We ran transition-state theory on rev-vdW-DF2//r2SCAN+rVV10 on the reaction AcOH → C2H3O2* + H* (by C-H scission; AcOH = acetic acid) on bare Mo(110) (1.12 nm² cell, gas at 10 Pa) (remark: this method missed its lab check on sticking probabilities; assumes that the H is carried off; the adsorbed molecule has a nearly broken bond; with estimated vibrations) and found that its log10 of the net rate per site in s⁻¹, ignoring competing reactions (150 °C) is 4.5, its log10 of the net rate per site in s⁻¹, ignoring competing reactions (250 °C) is 4.5, its log10 of the net rate per site in s⁻¹, ignoring competing reactions (350 °C) is 4.4 and its log10 of the net rate per site in s⁻¹, ignoring competing reactions (450 °C) is 4.4.
When the surface reaction CH2CO* → CH2C* + O* on the Si-terminated IrSi(011) surface (axes b < a < c) is calculated with optB88-vdW//rev-vdW-DF2 (remark: not checked against measurements), the reaction energy (each species adsorbed separately) is 0.72 eV.
We ran HSE06//r2SCAN+rVV10 on bare m-HfO2(001) + 0.9 HCl(ads)/nm² in a rearranged geometry (cell area 1.05 nm²) and found that its shift of the vacuum level from the unmodified surface (against the potential deep in the slab) is -0.30 eV.
When a free-standing (0001) film of 6 cation layers cut from hexagonal (P-3m1) La2O3 (indices in the a, b, c = 3.9, 3.9, 6.1 Å setting, adsorbate-free) is calculated with r2SCAN+rVV10 (remark: not checked against measurements), the surface stress along the cell's 3.93 Å edge (positive if tensile) is 3.02 N/m, the surface stress perpendicular to the cell's 3.93 Å edge (positive if tensile) is 3.01 N/m and the magnitude of the shear surface stress along the cell's 3.93 Å edge is 0.01 N/m.